First-principles data

We ran r2SCAN+D3(BJ)-ATM on a nanosheet of Pt3PdSe8 (R-3m) (1L nanosheet) and found that its cleaving energy is 0.28 J/m². We ran r2SCAN+D3(BJ) on a nanosheet of CuI (copper(I) iodide) (P-3m1) (3-layer stack) and found that its cleaving energy is 0.31 J/m². When a nanosheet of CdSnSCl2 (Cmcm) (2-layer stack) is calculated with LDA, the cleaving energy is 0.46 J/m². When a nanosheet of SrMg2I6 (C2/m) (1L nanosheet) is calculated with SevenNet-l3i5+D3(BJ) (machine-learned potential), the cleaving energy is 0.19 J/m². We ran HSE06+D3 on a nanosheet of ordered BiSbSe1.5Te1.5 (P2/m) (2-layer stack) and found that its cleaving energy is 0.26 J/m². We ran HSE06+D3 on a nanosheet of SnZrBr6 (C2/m) (1L nanosheet) and found that its cleaving energy is 0.14 J/m². We ran rVV10 on a nanosheet of CoSeS (P3m1) (1L nanosheet) and found that its cleaving energy is 0.68 J/m². We ran r2SCAN+D3(BJ) on a sheet of SrMgBiI (R-3m) (2 layers) and found that its cleaving energy is 0.17 J/m².